We ran EAM (force field) on the Co-Ag-Fe compound Co4AgFe (Pmm2) and found that its GH is 41.11 GPa, its VRH Young's modulus is 112.7 GPa, its ν_VRH is 0.371, its longitudinal wave speed cL in a polycrystal is 4.740 km s⁻¹, its polycrystalline transverse sound velocity is 2.145 km s⁻¹ and its Debye temperature ΘD from the average sound velocity is 311.3 K.
When VCo2 (Immm) is calculated with PBEsol+DMFT, the long-time d-shell moment in the paramagnet (maximum over sites) is 0.350 Bohr magnetons, the largest instantaneous d-shell magnetic moment is 1.858 Bohr magnetons and the effective mass enhancement is 1.568.
When PdTe2O6F2 (P-3) is calculated with N12 (remark: doubtful: it includes the strain energy of another functional's geometry), the formation energy is -0.79 eV atom⁻¹.
We ran r2SCAN on the Cu-Zn-Ga compound CuZnGa2 (Cmcm) ((010) plane strained biaxially by -3%) and found that its mean density of states in a window of roughly ±0.2 eV centred on EF is 0.244 states/eV per atom, its elastic strain energy is 14.80 meV/atom and its mean in-plane normal stress in the tension-positive convention is -4.807 GPa.
When the Ga-Al-Bi compound Ga5Al3Bi8 (R3m) is calculated with PET-OMAD-S (machine-learned potential), the average volume per atom is 31.8 Å³/atom.
We ran MACE-MPA-0 (machine-learned potential) on MgMo5Se8 (magnesium molybdenum selenide) (F-43m) and found that its bulk modulus B is 103 GPa.
We ran r2SCAN on VMo2 (P-3m1) and found that its average volume per atom is 14.9 Å³/atom.
We ran PBEsol on BaLaNO (Pca21) and found that its average volume per atom is 22.9 Å³/atom.